{"formula": "Ca5Ag12CdTe12", "sg": "P-1", "xc": "HSEsol", "theoretical E_gap [eV]": 1.45}
{"formula": "MoLaSbO₆", "sg": "#11", "xc": "r²SCAN", "formation energy from the elements [eV per atom]": -2.44}